| compound | symmetry | case | method | remark | WF [eV] | experiment |
|---|---|---|---|---|---|---|
| PdNi | #166 | (10-11) slab, d_slab = 4.6 Å | PBE | - | 5.0 | - |
| titanium(IV) selenide (TiSe2) | - | atomically thin sheet | LDA+SOC | doubtful | 5.6 | - |
| BaZrGe2 | #31 | (100) slab, d_slab = 7.8 Å | PBEsol | - | 2.4 | - |
| NbW3S8 | #8 | atomically thin sheet, 2-layer | PBE+D3(BJ) | - | 5.7 | - |
| Si5C2Ge3 | #119 | (100) slab, d_slab = 5.4 Å | r2SCAN | - | 5.1 | - |
| AgAl3 | #166 | (010) slab, d_slab = 4.3 Å | vdW-DF-C09 | - | 4.2 | - |
| α-Ti | P63/mmc | (11-20) surface, 8.7 Å film | PBEsol | - | 3.3 | Ti (P63/mmc): work function 4.2 eV (photoelectric emission) |
| CdI2-type iron diiodide | - | atomically thin sheet, 2-layer | LDA | - | 4.8 | - |